Calculated properties

Within a collision-limit estimate on ωB97M(2)//PBE0-D3(BJ), the gas-phase reaction Hf(NMe2)3(OAc) → Hf(NMe2)3 + OAc (remark: not checked against measurements; the functionals disagree widely) is found to have a log10 of an upper bound on the high-pressure rate constant in s⁻¹ (200 °C) of -43.5, a log10 of an upper bound on the high-pressure rate constant in s⁻¹ (300 °C) of -32.4 and a log10 of an upper bound on the high-pressure rate constant in s⁻¹ (400 °C) of -24.7. the gas-phase reaction Rh(Me-amd)(CO)2 → Rh(Me-amd)(CO) + CO (Me-amd: N,N'-dimethylacetamidinato) was studied in a collision-limit estimate on PBE0-D3(BJ) (remark: not checked against measurements), where its log10 of an upper bound on the high-pressure rate constant in s⁻¹ (200 °C) equals -6.7, its log10 of an upper bound on the high-pressure rate constant in s⁻¹ (300 °C) equals -2.4 and its log10 of an upper bound on the high-pressure rate constant in s⁻¹ (400 °C) equals 0.6. the gas-phase reaction BH(NMe2)2 → B(NMe2)2 + H was studied in a collision-limit estimate on CCSD(T)//PBE0-D3(BJ) (remark: not checked against measurements), where its log10 of an upper bound on the high-pressure rate constant in s⁻¹ (200 °C) equals -31.8, its log10 of an upper bound on the high-pressure rate constant in s⁻¹ (300 °C) equals -23.3 and its log10 of an upper bound on the high-pressure rate constant in s⁻¹ (400 °C) equals -17.3. the gas-phase reaction La(NHtBu)3 → La(NHtBu)2 + NHtBu was studied in a collision-limit estimate on CCSD(T)//PBE0-D3(BJ) (remark: not checked against measurements), where its log10 of an upper bound on the high-pressure rate constant in s⁻¹ (200 °C) equals -19.9, its log10 of an upper bound on the high-pressure rate constant in s⁻¹ (300 °C) equals -12.7 and its log10 of an upper bound on the high-pressure rate constant in s⁻¹ (400 °C) equals -7.7. the gas-phase reaction AsMe2 → AsMe + Me was studied in a collision-limit estimate on CCSD(T)//PBE0-D3(BJ) (remark: not checked against measurements), where its log10 of an upper bound on the high-pressure rate constant in s⁻¹ (200 °C) equals -9.6, its log10 of an upper bound on the high-pressure rate constant in s⁻¹ (300 °C) equals -4.9 and its log10 of an upper bound on the high-pressure rate constant in s⁻¹ (400 °C) equals -1.6. the gas-phase reaction TiF2 → TiF + F was studied in a collision-limit estimate on ωB97M-V//PBE0-D3(BJ) (remark: not checked against measurements), where its log10 of an upper bound on the high-pressure rate constant in s⁻¹ (200 °C) equals -51.9, its log10 of an upper bound on the high-pressure rate constant in s⁻¹ (300 °C) equals -40.0 and its log10 of an upper bound on the high-pressure rate constant in s⁻¹ (400 °C) equals -31.7. the gas-phase reaction GaMe2(NEtMe) → GaMe2 + NEtMe was studied in a collision-limit estimate on PBE0-D3(BJ) (remark: not checked against measurements), where its log10 of an upper bound on the high-pressure rate constant in s⁻¹ (200 °C) equals -15.3, its log10 of an upper bound on the high-pressure rate constant in s⁻¹ (300 °C) equals -9.3 and its log10 of an upper bound on the high-pressure rate constant in s⁻¹ (400 °C) equals -5.0. Within a collision-limit estimate on PBE0-D3(BJ), the gas-phase reaction ZnHCl → ZnCl + H (remark: not checked against measurements) is found to have a log10 of an upper bound on the high-pressure rate constant in s⁻¹ (200 °C) of -18.7, a log10 of an upper bound on the high-pressure rate constant in s⁻¹ (300 °C) of -12.5 and a log10 of an upper bound on the high-pressure rate constant in s⁻¹ (400 °C) of -8.2. the gas-phase reaction GeCl3(OiPr) → GeCl2(OiPr) + Cl was studied in a collision-limit estimate on CCSD(T)//PBE0-D3(BJ) (remark: not checked against measurements), where its log10 of an upper bound on the high-pressure rate constant in s⁻¹ (200 °C) equals -24.5, its log10 of an upper bound on the high-pressure rate constant in s⁻¹ (300 °C) equals -17.2 and its log10 of an upper bound on the high-pressure rate constant in s⁻¹ (400 °C) equals -12.1. Within a collision-limit estimate on r2SCAN-D4//PBE0-D3(BJ), the gas-phase reaction SiCl3(NEtMe) → SiCl3 + NEtMe (remark: not checked against measurements) is found to have a log10 of an upper bound on the high-pressure rate constant in s⁻¹ (200 °C) of -20.6, a log10 of an upper bound on the high-pressure rate constant in s⁻¹ (300 °C) of -13.6 and a log10 of an upper bound on the high-pressure rate constant in s⁻¹ (400 °C) of -8.6. the gas-phase reaction GaH2(OSiMe3) → GaH2 + OSiMe3 was studied in a collision-limit estimate on ωB97M-V//PBE0-D3(BJ) (remark: not checked against measurements), where its log10 of an upper bound on the high-pressure rate constant in s⁻¹ (200 °C) equals -32.3, its log10 of an upper bound on the high-pressure rate constant in s⁻¹ (300 °C) equals -23.5 and its log10 of an upper bound on the high-pressure rate constant in s⁻¹ (400 °C) equals -17.2. the gas-phase reaction Ti(NMe2)3(OtBu) → Ti(NMe2)3 + OtBu was studied in a collision-limit estimate on r2SCAN-D4//PBE0-D3(BJ) (remark: not checked against measurements), where its log10 of an upper bound on the high-pressure rate constant in s⁻¹ (200 °C) equals -29.9, its log10 of an upper bound on the high-pressure rate constant in s⁻¹ (300 °C) equals -21.3 and its log10 of an upper bound on the high-pressure rate constant in s⁻¹ (400 °C) equals -15.2. the gas-phase reaction [CaMe2]2 → 2 CaMe2 was studied in a collision-limit estimate on ωB97M(2)//PBE0-D3(BJ) (remark: not checked against measurements), where its log10 of an upper bound on the high-pressure rate constant in s⁻¹ (200 °C) equals -4.8, its log10 of an upper bound on the high-pressure rate constant in s⁻¹ (300 °C) equals -0.7 and its log10 of an upper bound on the high-pressure rate constant in s⁻¹ (400 °C) equals 2.1. the gas-phase reaction TaCl4(NHEt) → TaCl4 + NHEt was studied in a collision-limit estimate on PBE0-D3(BJ) (remark: not checked against measurements), where its log10 of an upper bound on the high-pressure rate constant in s⁻¹ (200 °C) equals -16.1, its log10 of an upper bound on the high-pressure rate constant in s⁻¹ (300 °C) equals -9.9 and its log10 of an upper bound on the high-pressure rate constant in s⁻¹ (400 °C) equals -5.6. Within a collision-limit estimate on r2SCAN-D4//PBE0-D3(BJ), the gas-phase reaction Pt(PMe3)3 → Pt(PMe3)2 + PMe3 (remark: not checked against measurements) is found to have a log10 of an upper bound on the high-pressure rate constant in s⁻¹ (200 °C) of 6.5, a log10 of an upper bound on the high-pressure rate constant in s⁻¹ (300 °C) of 8.6 and a log10 of an upper bound on the high-pressure rate constant in s⁻¹ (400 °C) of 10.0. Within a collision-limit estimate on r2SCAN-D4//PBE0-D3(BJ), the gas-phase reaction Si(iBu)(NMe2)3 → Si(NMe2)3 + iBu (remark: not checked against measurements) is found to have a log10 of an upper bound on the high-pressure rate constant in s⁻¹ (200 °C) of -15.0, a log10 of an upper bound on the high-pressure rate constant in s⁻¹ (300 °C) of -8.6 and a log10 of an upper bound on the high-pressure rate constant in s⁻¹ (400 °C) of -4.1. the gas-phase reaction MgCp(tBu) → MgCp + tBu was studied in a collision-limit estimate on r2SCAN-D4//PBE0-D3(BJ) (remark: not checked against measurements), where its log10 of an upper bound on the high-pressure rate constant in s⁻¹ (200 °C) equals -0.4, its log10 of an upper bound on the high-pressure rate constant in s⁻¹ (300 °C) equals 2.9 and its log10 of an upper bound on the high-pressure rate constant in s⁻¹ (400 °C) equals 5.3. the gas-phase reaction Pt(acnac)2 → Pt(acnac) + acnac (acnac: 4-methylamino-3-penten-2-onato) was studied in a collision-limit estimate on ωB97M(2)//PBE0-D3(BJ) (remark: not checked against measurements), where its log10 of an upper bound on the high-pressure rate constant in s⁻¹ (200 °C) equals -32.3, its log10 of an upper bound on the high-pressure rate constant in s⁻¹ (300 °C) equals -22.8 and its log10 of an upper bound on the high-pressure rate constant in s⁻¹ (400 °C) equals -16.1. Within a collision-limit estimate on PBE0-D3(BJ), the gas-phase reaction MoCp(CO)2(NO) → MoCp(CO)2 + NO (remark: not checked against measurements; a ground state's spin is unsure) is found to have a log10 of an upper bound on the high-pressure rate constant in s⁻¹ (200 °C) of -18.2, a log10 of an upper bound on the high-pressure rate constant in s⁻¹ (300 °C) of -11.7 and a log10 of an upper bound on the high-pressure rate constant in s⁻¹ (400 °C) of -7.1. Within a collision-limit estimate on r2SCAN-D4//PBE0-D3(BJ), the gas-phase reaction RuCp(dmpd) → Ru(dmpd) + Cp (dmpd: 2,4-dimethylpentadienyl) (remark: not checked against measurements) is found to have a log10 of an upper bound on the high-pressure rate constant in s⁻¹ (200 °C) of -34.4, a log10 of an upper bound on the high-pressure rate constant in s⁻¹ (300 °C) of -24.7 and a log10 of an upper bound on the high-pressure rate constant in s⁻¹ (400 °C) of -17.8. Within a collision-limit estimate on ωB97M-V//PBE0-D3(BJ), the gas-phase reaction [Ga(OtBu)]2 → 2 Ga(OtBu) (remark: not checked against measurements) is found to have a log10 of an upper bound on the high-pressure rate constant in s⁻¹ (200 °C) of 7.3, a log10 of an upper bound on the high-pressure rate constant in s⁻¹ (300 °C) of 9.5 and a log10 of an upper bound on the high-pressure rate constant in s⁻¹ (400 °C) of 11.0. the gas-phase reaction Nb(OtBu)5 → Nb(OtBu)4 + OtBu was studied in a collision-limit estimate on ωB97M(2)//PBE0-D3(BJ) (remark: not checked against measurements), where its log10 of an upper bound on the high-pressure rate constant in s⁻¹ (200 °C) equals -20.0, its log10 of an upper bound on the high-pressure rate constant in s⁻¹ (300 °C) equals -13.0 and its log10 of an upper bound on the high-pressure rate constant in s⁻¹ (400 °C) equals -8.0. the gas-phase reaction Mg(MeCp)2 → Mg(MeCp) + MeCp was studied in a collision-limit estimate on ωB97M-V//PBE0-D3(BJ) (remark: not checked against measurements), where its log10 of an upper bound on the high-pressure rate constant in s⁻¹ (200 °C) equals -17.1, its log10 of an upper bound on the high-pressure rate constant in s⁻¹ (300 °C) equals -10.6 and its log10 of an upper bound on the high-pressure rate constant in s⁻¹ (400 °C) equals -6.0. Within a collision-limit estimate on r2SCAN-D4//PBE0-D3(BJ), the gas-phase reaction [ZnCl(NEt2)]2 → 2 ZnCl(NEt2) (remark: not checked against measurements) is found to have a log10 of an upper bound on the high-pressure rate constant in s⁻¹ (200 °C) of 1.9, a log10 of an upper bound on the high-pressure rate constant in s⁻¹ (300 °C) of 5.0 and a log10 of an upper bound on the high-pressure rate constant in s⁻¹ (400 °C) of 7.2. Within a collision-limit estimate on CCSD(T)//PBE0-D3(BJ), the gas-phase reaction SnBr2 → SnBr + Br (remark: not checked against measurements; spin-orbit coupling is treated only roughly) is found to have a log10 of an upper bound on the high-pressure rate constant in s⁻¹ (200 °C) of -19.4, a log10 of an upper bound on the high-pressure rate constant in s⁻¹ (300 °C) of -13.3 and a log10 of an upper bound on the high-pressure rate constant in s⁻¹ (400 °C) of -9.0. the gas-phase reaction SnF2Cl2 → SnF2Cl + Cl was studied in a collision-limit estimate on ωB97M(2)//PBE0-D3(BJ) (remark: not checked against measurements), where its log10 of an upper bound on the high-pressure rate constant in s⁻¹ (200 °C) equals -21.6, its log10 of an upper bound on the high-pressure rate constant in s⁻¹ (300 °C) equals -14.8 and its log10 of an upper bound on the high-pressure rate constant in s⁻¹ (400 °C) equals -10.0. Within a collision-limit estimate on ωB97M-V//PBE0-D3(BJ), the gas-phase reaction [CdH2]2 → 2 CdH2 (remark: not checked against measurements; the dimer is a loose pair) is found to have a log10 of an upper bound on the high-pressure rate constant in s⁻¹ (200 °C) of 11.7, a log10 of an upper bound on the high-pressure rate constant in s⁻¹ (300 °C) of 12.2 and a log10 of an upper bound on the high-pressure rate constant in s⁻¹ (400 °C) of 12.5. Within a collision-limit estimate on ωB97M-V//PBE0-D3(BJ), the gas-phase reaction GaI2 → GaI + I (remark: not checked against measurements) is found to have a log10 of an upper bound on the high-pressure rate constant in s⁻¹ (200 °C) of 5.5, a log10 of an upper bound on the high-pressure rate constant in s⁻¹ (300 °C) of 7.2 and a log10 of an upper bound on the high-pressure rate constant in s⁻¹ (400 °C) of 8.4. Within a collision-limit estimate on r2SCAN-D4//PBE0-D3(BJ), the gas-phase reaction Si2H6 → SiH3 + SiH3 (remark: not checked against measurements) is found to have a log10 of an upper bound on the high-pressure rate constant in s⁻¹ (200 °C) of -14.7, a log10 of an upper bound on the high-pressure rate constant in s⁻¹ (300 °C) of -9.1 and a log10 of an upper bound on the high-pressure rate constant in s⁻¹ (400 °C) of -5.1. the gas-phase reaction Si(SiH3)(NMe2)3 → Si(SiH3)(NMe2)2 + NMe2 was studied in a collision-limit estimate on ωB97M-V//PBE0-D3(BJ) (remark: not checked against measurements), where its log10 of an upper bound on the high-pressure rate constant in s⁻¹ (200 °C) equals -22.9, its log10 of an upper bound on the high-pressure rate constant in s⁻¹ (300 °C) equals -15.4 and its log10 of an upper bound on the high-pressure rate constant in s⁻¹ (400 °C) equals -10.1. Within a collision-limit estimate on CCSD(T)//PBE0-D3(BJ), the gas-phase reaction Ge(acnac)2 → Ge(acnac) + acnac (acnac: 4-methylamino-3-penten-2-onato) (remark: not checked against measurements) is found to have a log10 of an upper bound on the high-pressure rate constant in s⁻¹ (200 °C) of -12.3, a log10 of an upper bound on the high-pressure rate constant in s⁻¹ (300 °C) of -6.4 and a log10 of an upper bound on the high-pressure rate constant in s⁻¹ (400 °C) of -2.3. the gas-phase reaction Li(OtBu) → Li + OtBu was studied in a collision-limit estimate on ωB97M(2)//PBE0-D3(BJ) (remark: not checked against measurements), where its log10 of an upper bound on the high-pressure rate constant in s⁻¹ (200 °C) equals -25.1, its log10 of an upper bound on the high-pressure rate constant in s⁻¹ (300 °C) equals -17.8 and its log10 of an upper bound on the high-pressure rate constant in s⁻¹ (400 °C) equals -12.7.